SiBrN(CH3)2 adsorbed on the Si-terminated (10-11) surface of hexagonal MoSi2 was studied in RPBE//rev-vdW-DF2 (remark: the same calculation in rev-vdW-DF2 missed its lab check), where its formation energy w.r.t. CH4(g), NH3(g), SiH4(g), HBr(g) and H2(g) equals 0.91 eV.
CH3CHCH adsorbed on Al/Ir-terminated IrAl(110) was studied in optB88-vdW//rev-vdW-DF2 (remark: the same calculation in rev-vdW-DF2 missed its lab check), where its formation energy referenced to gas-phase CH4 and H2 equals 2.22 eV.